{"formula": "Ru2B3", "sg": "P6_3/mmc, #194", "xc": "GGA-PBE", "shear modulus of elasticity [GPa]": 179, "Young's modulus [GPa]": 448}
{"formula": "Pt2LaB", "sg": "P6_222, #180", "xc": "r²SCAN", "calculated VBM–CBM gap [eV]": 0.00}
{"formula": "Rb3AsTe4", "sg": "I-43m, #217", "xc": "r2SCAN+rVV10", "total magnetic moment per atom [Bohr magnetons per atom]": 0.00}
{"formula": "MgCsF3", "sg": "R-3m, #166", "xc": "r²SCAN", "total magnetic moment per atom [Bohr magnetons per atom]": 0.00}